r2SCAN shifted to the HSE06 gap gives monoclinic PdPbIO6 in C2 a theoretical absorption onset energy minus bandgap of 0.16 eV, a photon energy at which the direct absorption coefficient reaches 10 μm⁻¹ of 2.22 eV, an α_dir(589 nm) of 0.00 per μm and an ideal solar cell efficiency for a 0.5 μm thick absorber with direct absorption only of 16.7 %.
DFT (r2SCAN) predicts that Rb8Au5Cl in I-4 has a theoretical E_g^SOC of 0.00 eV.
r2SCAN+U shifted to the HSE06 gap gives monoclinic CeLiP4O12 in C2/c an index of refraction for b-polarized light (589 nm) of 1.56, a refractive index at 589 nm nearly normal to the bc plane of 1.56 and an index of refraction at 589 nm for light polarized 6° from the c-axis of 1.59.
r2SCAN+U predicts that monoclinic VSbF5 in C2/c has a C44 of 17.4 GPa, a C55 of 40.3 GPa, a C66 of 2.3 GPa, a C15 of 31.0 GPa, a C25 of -11.0 GPa and a C35 of -10.4 GPa.